Simulation summary

We ran r2SCAN+D3(BJ) on C10H8N6 (P21, No. 4) (P = 1 GPa) (remark: doubtful: two programs disagree under rVV10) and found that its hole effective mass m_h* harmonically averaged over directions is 7.113 m_0.
We ran PBEsol+D3(BJ) on BiSrCs (P4/nmm, No. 129) and found that its hole effective mass m_h* harmonically averaged over directions is 0.754 m_0.
When sodium hexafluoroaluminate (Na3AlF6) (I4/mmm, No. 139) (P = 15 GPa) is calculated with GGA-PBEsol (remark: doubtful), the hole effective mass m_h* harmonically averaged over directions is 4.744 m_0.
We ran r²SCAN on Ga2SeTe2 (Imm2) (+2.25% uniaxial strain along [100]) (remark: doubtful) and found that its hole effective mass m_h* harmonically averaged over directions is 0.423 m_0.
When Zn3P2O8 (Cmce, No. 64) is calculated with r²SCAN, the hole effective mass m_h* harmonically averaged over directions is 2.589 m_0.
We ran r²SCAN on AgAlGeS4 (C2) (remark: doubtful) and found that its hole effective mass m_h* harmonically averaged over directions is 2.238 m_0.
When Hf2La2O5Se2 (I4/mmm, No. 139) (+1.5% biaxial (001) strain at constant perpendicular cell length) is calculated with r²SCAN, the hole effective mass m_h* harmonically averaged over directions is 0.618 m_0 and the ⟨σ_∥⟩ (tension positive) is 4.273 GPa.
When C28H12F4N4O2S2 (P-1) (at 4 GPa) is calculated with LMBJ, the hole effective mass m_h* harmonically averaged over directions is 0.986 m_0.
When YAgBa4O6 (Cmcm, No. 63) (P = 20 GPa) is calculated with r²SCAN, the hole effective mass m_h* harmonically averaged over directions is 0.651 m_0.
When PtNiO4 (P-3m1, No. 164) ([0001] axis strained uniaxially by -2%) is calculated with TM (remark: doubtful: the gap is so narrow that the bands may be inverted), the hole effective mass m_h* harmonically averaged over directions is 2.343 m_0.
We ran r²SCAN on Sr2Ca2AsBiO (I4mm, No. 107) (ε_biax = -1.5% in the (110) plane) (remark: doubtful) and found that its hole effective mass m_h* harmonically averaged over directions is 0.318 m_0.
We ran GLLB-SC on PbSrBa2S4 (P2/m, No. 10) (constrained to the Ba2SrCaS4 lattice) (remark: doubtful) and found that its hole effective mass m_h* harmonically averaged over directions is 0.610 m_0.